Q: What does PBEsol give for Ir3Zn4 in R-3m?
A: The mean atomic volume is 14.6 Å³/atom.

Q: What does PBEsol give for tetragonal YGe2 in I4_1/amd, No. 141 (-2% biaxial strain in the (001) plane)?
A: The mean atomic volume is 20.5 Å³/atom.

Q: What does PBEsol give for orthorhombic ordered PdGe0.5Si0.5 in Pmma, No. 51?
A: The mean atomic volume is 14.7 Å³/atom.

Task: estimate the r2SCAN+rVV10 result for orthorhombic CrPt2 in Immm, No. 71 (remark: not the ground state; doubtful).
Answer: mean atomic volume 13.8 Å³/atom

Q: What does SevenNet-l3i5 (machine-learned potential) give for rhombohedral Ag2HfSeO6 in R3, No. 146?
A: The mean atomic volume is 13.6 Å³/atom.

Task: estimate the OFR2 result for tetragonal Ir3Pt2Al5 in P4/mmm, No. 123 (+1% biaxial strain in the (001) plane).
Answer: mean atomic volume 13.8 Å³/atom

Q: What does PBEsol give for rhombohedral Ti3TaC2N2 in R-3m, No. 166 (+2.25% biaxial strain in the (10-10) plane)?
A: The mean atomic volume is 10.2 Å³/atom.

Task: estimate the vdW-DF3-opt1 result for hexagonal SrCuSn in P6_3/mmc, No. 194.
Answer: mean atomic volume 26.1 Å³/atom